Simulation summary

Compound; Symmetry; Case; Functional; Remark; Result
GeI3Tl; R-3; -; mTASK; -; hole mass (harmonic mean over directions) 0.419 m_e
Ga2ScSrZn2; P-3m1; -; LDA; -; density of states within about 0.2 eV of the Fermi level 0.414 states/eV per atom
ordered Ba0.5Ca0.5WO4; I-4m2; -; PBEsol; -; electron effective mass 1.08 electron masses
MgLaCd2; R-3m; on the lattice of MgLaAg2; r2SCAN; -; "mean distance to the nearest neighbour 2.990 Å; mean distance from the Cd site to its 10 nearest neighbours 3.146 Å"
Al2CaGe2; P-3m1; using the YAl2Ge2 cell parameters; HSE06; -; density of states within about 0.2 eV of the Fermi level 0.108 states/eV per atom
Sc2InAl2N5; C2/m; -1% biaxial strain in the (001) plane; HSE06; -; calculated band gap 3.0 eV
ClF3N4Th4; Cm; -; r2SCAN; -; "hole mass (harmonic mean over directions) 1.101 m_e; highest zone-centre vibration of the computed cell 635.1 cm⁻¹"
ordered Zr0.5Hf1.5Ta; P4/mmm; -; rev-vdW-DF2; -; density of states within about 0.2 eV of the Fermi level 1.729 states/eV per atom
CaGeO3 perovskite; Pnma; -0.75% (100) biaxial strain; PBEsol; -; "lowest optical phonon at the zone centre (negative if imaginary) 143.4 cm⁻¹; mean electronic relative permittivity 4.517; long-wavelength refractive index (mean over directions) 2.125"
AgCd2GaO4; Pmn2_1; -; r2SCAN; doubtful; hole mass (harmonic mean over directions) 3.304 m_e
W2CrSe4Te2; P3m1; -3.6% uniaxial strain along [0001], other dimensions held; HSE06; "not the ground state; doubtful"; calculated smallest direct gap 1.190 eV
Ga2AlAsSb2; Imm2; -; HISS; -; calculated band gap 1.2 eV
As2CrHf; P-3m1; -2% (0001) biaxial strain; HSEsol; -; magnetic moment 0.0 μB per atom
AuIn2Pd; P-3m1; -; r2SCAN; -; "density of states within about 0.2 eV of the Fermi level 0.406 states/eV per atom; mean Fermi velocity 9.548 10⁵ m/s; Drude plasma energy (mean over directions) 7.509 eV; Drude plasma energy (in the basal plane) 8.297 eV; Drude plasma energy (along c) 5.607 eV; resistivity times mean free path, ρλ (mean over directions) 10.04 10⁻¹⁶ Ω m²"
ordered Ba0.25Ca0.75O; P4/mmm; -; SevenNet-l3i5+D3(BJ) (machine-learned potential); -; formation energy -2.8 eV per atom
CMgN2; P6_3/mmc; [1-100]–[0001] shear strain: +2.25%; r2SCAN; without LO-TO splitting; highest zone-center phonon 2288 cm⁻¹
NbNi3; P63/mmc; -; OFR2; -; density of states within about 0.2 eV of the Fermi level 0.561 states/eV per atom
CdNaO4P; I-4; -1.5% (100) biaxial strain; r2SCAN; -; static dielectric constant 6
BeZn4Te5; I-4m2; -; HSE06; -; calculated band gap 2.6 eV
InLaSe3; Pnma; -; HSE06; doubtful: it includes the strain energy of another functional's geometry; formation energy -1.4 eV per atom
K3ScBr6; C2/m; -; rev-vdW-DF2; doubtful; electron effective mass 2.93 electron masses
NbRe2Zr; P4/mmm; [100]–[001] shear strain: +3.38%; r2SCAN; -; lowest optical phonon at the zone centre (negative if imaginary) 125.4 cm⁻¹
TaPt2SSe5; P3m1; -0.8% biaxial strain in the (0001) plane; r2SCAN+D3(BJ); -; strain normal to the (0001) plane 1.148 %
ordered Ba0.8Sr0.2Te; I4/mmm; -; r2SCAN; doubtful; electron effective mass 0.39 electron masses